Computed values

rhombohedral lanthanum aluminum oxide (space group R-3c, rhombohedral), Pd-for-La substitution / r²SCAN with HSE06 band edges / highest stable charge state: 1 e / lower limit of the stable charge states: -3 e
α-calcium fluoride, Pb-for-Ca substitution / r²SCAN with HSE06 band edges (remark: a further charge may be stable) / highest stable charge state: 2 e
alpha-arsenic(III) selenide, Re-for-As substitution, Wyckoff position 4e, coordinated by 3 Se at 2.43 Å on average / HSE06 (remark: a lower state may be missing; a charge may not be stable) / highest stable charge state: 2 e
tetragonal BaTiO3 (space group P4mm), Cu on Ti's site / HSE06 (remark: the perfect host is probably unstable at 0 K; this method missed its lab check) / highest stable charge state: 1 e
sphalerite zinc telluride, Ir-for-Zn substitution / r²SCAN+rVV10 with HSE06 band edges (remark: a charge may not be stable) / highest stable charge state: 2 e / lower limit of the stable charge states: -2 e
cubic SrTiO3 (space group Pm-3m), Er on Ti's site / HSE06 (remark: not checked against measurements) / highest stable charge state: 1 e / lower limit of the stable charge states: -1 e
InAlP2 (space group P-4m2), H on P's site / DD-RSH-CAM / highest stable charge state: 2 e
tetragonal Al2 As1 Sb1 (space group P-4m2, tetragonal), Pb-for-Al substitution, alloy with ordered site occupancies / r²SCAN+rVV10 with HSE06 band edges (remark: this method missed its lab check) / highest stable charge state: 1 e / lower limit of the stable charge states: 0.00 e
beta-Ga2O3 (space group C2/m), Be on Ga's site, on the 4i site with 4 O neighbours at a mean 1.85 Å / DD-RSH-CAM (remark: a further charge may be stable; this method missed its lab check) / highest stable charge state: 2 e
MgZnSe2 (space group P-4m2), interstitial Ar, an ordered alloy / HSE06 (remark: the carriers may be the host's own; a lower state may be missing; this method missed its lab check) / highest stable charge state: 2 e / lower limit of the stable charge states: 0.00 e
tetragonal Al1 Ga1 Sb2 (space group P-4m2, tetragonal), C-for-Al substitution, alloy with ordered site occupancies / HSE06 (remark: this method missed its lab check) / highest stable charge state: 1 e
wurtzite beryllia (space group P63mc, hexagonal), Sc-for-Be substitution / DD-RSH-CAM (remark: this method missed its lab check) / highest stable charge state: 1 e / lower limit of the stable charge states: -5 e
HZO (space group P-1, triclinic), Mn interstitial, alloy with ordered site occupancies / r²SCAN with HSE06 band edges (remark: a lower state may be missing) / highest stable charge state: 4 e
rutile magnesium fluoride (space group P42/mnm, tetragonal), Ba-for-Mg substitution / r²SCAN with HSE06 band edges (remark: a further charge may be stable) / highest stable charge state: 1 e / lower limit of the stable charge states: 0.00 e
luzonite-type Ga3AlAs4, Pd interstitial, alloy with ordered site occupancies / DD-RSH-CAM (remark: a lower state may be missing; this method missed its lab check) / highest stable charge state: 1 e / lower limit of the stable charge states: 0.00 e
hafnon (hafnium orthosilicate), Mg-for-Si substitution / HSE06 (remark: a further charge may be stable) / highest stable charge state: 2 e / lower limit of the stable charge states: -2 e